HSE06 on r2SCAN geometries predicts that an O atom (bonded to 2 Ga and 1 Zn; 2.87 Å from the defect) at interstitial H (charge -1; as a hydroxyl; nearest metals Zn at 2.4 Å, In at 2.7 Å, Ga at 3.0 Å, Zn at 3.4 Å and Zn at 4.0 Å) in reduced-density amorphous InGaZnO$_4$ (ρ = 4.75 g cm⁻³) (remark: such values missed their lab check; a learned potential made the glass; metals trap two of the electrons, and in HSE06 such forms are almost never as stable as charge +1; includes a lasting rearrangement of the glass) has a C_Q (e²qQ/h) of ¹⁷O of 5.32 MHz.